Q: What does r2SCAN+rVV10 give for the reaction N-H* + Ti(NMe2)4 → N-Ti(NMe2)3* + HNMe2 (first ligand exchange) on GaN(10-10) with every surface Ga capped by one NH2 and every surface N by one H (0.99 nm² cell) (remark: this method missed its lab check on barriers; includes a rearrangement after desorption)?
A: The overall E_a (max. rise from any state to a later state, incl. desorption) is 0.79 eV.